InCo2Sc6 (Immm, No. 71) by r²SCAN => bulk modulus 74 GPa
ScSe5 (Cmcm, No. 63) by LDA => bulk modulus 30 GPa
Ga2SrAs2 (P2/m, No. 10) by r²SCAN => bulk modulus 57 GPa
ScTi4N5 (I4/m) by r²SCAN => bulk modulus 278 GPa
In2SbSe (P4/mmm, No. 123) by r2SCAN+rVV10 => bulk modulus 62 GPa
SnInTe2 (R-3m, No. 166) by r2SCAN+rVV10 => bulk modulus 48 GPa
Nb5Ti2 (C2/m, No. 12) by r²SCAN => bulk modulus 153 GPa
RhAgTe4 (P2/m, No. 10) by r²SCAN => bulk modulus 36 GPa
Au3La4Ge (Pmm2, No. 25) by r²SCAN => bulk modulus 67 GPa
Ag4TeSe5 (Pm) by r2SCAN+rVV10 => bulk modulus 58 GPa
GaSrP (Cmcm, No. 63) by r²SCAN => bulk modulus 55 GPa
Au3Rh3Sc2 (P4mm, No. 99) by r²SCAN => bulk modulus 166 GPa
CaMgZnP2 (P3m1) by r2SCAN+rVV10 => bulk modulus 69 GPa
Hf3ZnN (Pm-3m) by r2SCAN+rVV10 => bulk modulus 168 GPa
HgBaS2 (Pmc21, No. 26) by r²SCAN => bulk modulus 39 GPa
NbSr3NaO6 (R-3c, No. 167) by r2SCAN+rVV10 => bulk modulus 105 GPa
CaAl2O4 (P21/c) by r²SCAN => bulk modulus 90 GPa
YWN2 (P-1) by r²SCAN => bulk modulus 257 GPa
Ti3O2 (R-3c, No. 167) by r²SCAN => bulk modulus 216 GPa
CoAgF5 (C2/c, No. 15) by r2SCAN+U => bulk modulus 34 GPa
ZnHg2S3 (Cc, No. 9) by r2SCAN+rVV10 => bulk modulus 68 GPa
TcCo2Ga4 (P4/mmm) by r²SCAN => bulk modulus 166 GPa
PbHfB2O6 (R-3, No. 148) by r²SCAN => bulk modulus 116 GPa
SnAuY2 (Amm2, No. 38) by r2SCAN+rVV10 => bulk modulus 81 GPa
HgCu2SiS4 (I-42m, No. 121) by r²SCAN => bulk modulus 81 GPa
Sb4Te3S3 (R3m) by r2SCAN+D4 => bulk modulus 30 GPa
Pt2Zn3Sn2 (P63/mmc) by r2SCAN+rVV10 => bulk modulus 130 GPa
Bi3Al5O12 (Ia-3d) by r²SCAN => bulk modulus 174 GPa
InPdSm (P-62m, No. 189) by r²SCAN => bulk modulus 90 GPa
Ga3InSe4 (P63mc, No. 186) by r²SCAN => bulk modulus 22 GPa
PbGe2O6 (P42/mnm) by r²SCAN => bulk modulus 205 GPa
InAuZr (P-62m, No. 189) by r²SCAN => bulk modulus 124 GPa